First-principles data

compound & symmetry & system & method & remark & surface energy σ [J m⁻²] \\
\hline
Ge3NiPr & No. 65 & (101)-oriented surface, no spin & r2SCAN meta-GGA & - & 1.21 \\
Co2Be & Pnma & (101) surface & r2SCAN meta-GGA & - & 2.29 \\
FeHfP & No. 189 & (11-20)-oriented surface & r2SCAN meta-GGA & - & 2.25 \\
C15 LaNi2 & No. 227 & (110)-oriented surface, no spin & r2SCAN meta-GGA & perhaps lowered by a distortion & 1.01 \\